{"compound": "α-cristobalite SiO2(101) terminated by 4.9 non-geminal single silanol groups per nm²", "system": "reaction O-GaEt2* + O3 → O-GaEt(OOOEt)* (oxidant's insertion; following O-H* + GaEt3 → O-GaEt2* + C2H6; the grafted Ga is bonded to one O and one OH of the surface), cell cross-section 1.63 nm² parallel to the surface", "method": "ωB97M-V//r²SCAN+rVV10", "remark": "not checked against measurements; a barrierless path may exist; a higher saddle may lie on the way; one determinant describes ozone poorly; the saddle covers only a later part of the step", "activation energy from the start of the reaction path [eV]": 0.05, "transition state energy with respect to the isolated reactants [eV]": -0.81}
{"compound": "F-terminated Ge(111) with one F per top-layer Ge atom", "system": "etch step (*Ge)2GeF2 + HCl(g) → (*Ge)GeClF2 + *GeH (HCl breaking the Ge-Ge back bond; once the site has reacted with 1 F2), simulation cell with a 1.25 nm² cross-section parallel to the surface", "method": "HSE06-D3(BJ)//r²SCAN+rVV10", "remark": "r2SCAN+rVV10 missed its lab check on barriers; an adsorbed atom starts beneath the surface; other bonds change too", "activation energy Ea, referenced to the adsorbed state [eV]": 1.30, "TS energy relative to separated reactants [eV]": 1.10, "barrier height for the reverse reaction [eV]": 1.05, "max_(i<j) (Ej − Ei) along the reaction path [eV]": 1.30}
{"compound": "Si(100)-(2×1), with one OH and one H on each dimer, and every OH on the same side of the row", "system": "reaction O-H* + O-SiH(NMe2)2* → (O)2SiH(NMe2)* + HNMe2 (later ligand exchange; following O-H* + SiH(NMe2)3 → O-SiH(NMe2)2* + HNMe2; the grafted Si is bonded to one O of the surface), 1.18 nm² cell", "method": "HSE06-D3(BJ)//r²SCAN+rVV10 with a CCSD(T) cluster correction", "remark": "r2SCAN+rVV10 missed its lab check on barriers; may be largely strain", "activation energy Ea [eV]": 0.97, "activation barrier for the reverse reaction, starting from the adsorbed products [eV]": 1.00}
{"compound": "β-Si3N4(0001) surface with 6.0 NH2/nm² and 6.0 NH/nm²", "system": "reaction N-H* + Ti(OMe)4 → N-Ti(OMe)3* + MeOH (first ligand exchange), calculated in a cell of 1.50 square nanometers", "method": "rev-vdW-DF2//r²SCAN+rVV10", "remark": "r2SCAN+rVV10 missed its lab check on barriers", "forward barrier from the adsorbed state [eV]": 0.65, "ETS relative to the separated reactants [eV]": -0.09, "activation barrier for the reverse reaction, starting from the adsorbed products [eV]": 0.25, "overall barrier height including desorption, max(Ej − Ei) over all states i and later states j [eV]": 0.90}
{"compound": "bare α-Al2O3(1-102)", "system": "etch step Cl2(g) → Cl (on 1 Al) + Cl (on 1 O) (Cl2 breaking its Cl-Cl bond), 1.22 nm² cell", "method": "rev-vdW-DF2//r²SCAN+rVV10", "remark": "not checked against measurements; a lower path may exist", "forward barrier from the adsorbed state [eV]": 0.44, "barrier height relative to the separated reactants [eV]": -0.33, "backward barrier [eV]": 0.14}
{"compound": "OH/H-terminated Si0.5Ge0.5(100) (OH on dimer Si, H on dimer Ge, on alternate sides of the row)", "system": "etch step (*Ge)(*GeH)(*Si)Si(OH) + HF(g) + HF(g) → (*Ge)(*GeH)(*Si)SiF + HF(g) + H2O(g) (HF replacing OH, with a second HF as the proton's relay), initial bond lengths at one Si site: Si–O 1.66 Å, Si–Si 2.37 Å, Si–Ge 2.39 and 2.46 Å, cell area 1.22 nm²", "method": "RPBE//r²SCAN+rVV10", "remark": "r2SCAN+rVV10 missed its lab check on barriers; one random arrangement of the alloy", "activation energy Ea, referenced to the adsorbed state [eV]": 0.89, "TS energy relative to separated reactants [eV]": 0.40, "reverse activation barrier relative to the adsorbed products [eV]": 1.05, "highest overall barrier between any state and a later state, with the desorption step counted [eV]": 0.89}